europium thallium telluride EuTl$_4$Te$_3$ [I4/mcm] by PBE+U -> calculated E$_{CBM}$ − E$_{VBM}$ over the mesh k-points only (may exceed the true E$_g$, taken as 0 if below 0.1 eV) 0.48 eV
Ba3HgCrO6 [C2/c] by r²SCAN -> calculated E$_{CBM}$ − E$_{VBM}$ over the mesh k-points only (may exceed the true E$_g$, taken as 0 if below 0.1 eV) 0.38 eV
La-Mn-Al compound LaMn$_5$Al$_7$ [C2] by GGA-PBE -> calculated E$_{CBM}$ − E$_{VBM}$ over the mesh k-points only (may exceed the true E$_g$, taken as 0 if below 0.1 eV) 0.00 eV
LiYCo2F8 [I422] by r²SCAN -> calculated E$_{CBM}$ − E$_{VBM}$ over the mesh k-points only (may exceed the true E$_g$, taken as 0 if below 0.1 eV) 2.46 eV
hafnium cobalt boride Hf$_3$Co$_5$B$_2$ [P4/mbm] by GGA-PBE -> calculated E$_{CBM}$ − E$_{VBM}$ over the mesh k-points only (may exceed the true E$_g$, taken as 0 if below 0.1 eV) 0.00 eV
cesium rubidium vanadium fluoride CsRb$_3$V$_2$F$_{12}$ [P$\bar{4}$m2] by PBE+U -> calculated E$_{CBM}$ − E$_{VBM}$ over the mesh k-points only (may exceed the true E$_g$, taken as 0 if below 0.1 eV) 2.08 eV
tungsten iron boride W$_4$Fe$_2$B [Fd$\bar{3}$m] by GGA-PBE -> calculated E$_{CBM}$ − E$_{VBM}$ over the mesh k-points only (may exceed the true E$_g$, taken as 0 if below 0.1 eV) 0.00 eV
calcium iron silicide CaFeSi [P6$_3$/mmc] by GGA-PBE -> calculated E$_{CBM}$ − E$_{VBM}$ over the mesh k-points only (may exceed the true E$_g$, taken as 0 if below 0.1 eV) 0.00 eV
Sr3Ti4V2O15 [P1] by PBE+U -> calculated E$_{CBM}$ − E$_{VBM}$ over the mesh k-points only (may exceed the true E$_g$, taken as 0 if below 0.1 eV) 0.00 eV
strontium iron vanadium oxide Sr$_3$Fe$_2$VO$_8$ [P1] by r²SCAN -> calculated E$_{CBM}$ − E$_{VBM}$ over the mesh k-points only (may exceed the true E$_g$, taken as 0 if below 0.1 eV) 0.00 eV
MnLiGe$_2$O$_6$ [C222] by r²SCAN -> calculated E$_{CBM}$ − E$_{VBM}$ over the mesh k-points only (may exceed the true E$_g$, taken as 0 if below 0.1 eV) 1.69 eV
magnesium lanthanum chromium oxide MgLa$_2$CrO$_6$ [P$\bar{1}$] by PBE+U -> calculated E$_{CBM}$ − E$_{VBM}$ over the mesh k-points only (may exceed the true E$_g$, taken as 0 if below 0.1 eV) 1.13 eV